Calculated properties

- Cs3At2IBr3Cl3 (space group Cm): HSE theoretical VBM–CBM gap 2.94 eV